Simulation summary

PBE+D3(BJ) predicts that a (001)-oriented surface of In2AuSb2 [#13] (8.6 Å film) (remark: doubtful: it includes the strain energy of another functional's geometry) has a surface formation energy of 0.67 J/m2.
DFT (r2SCAN) gives a (10-10)-oriented surface of wurtzite ZnSe [#186] (6.9 Å film) a surface formation energy of 0.37 J/m2. In experiments on ZnSe (F-43m), the surface energy is 0.6 J/m² ((110) face, fracture energy, fracture experiments).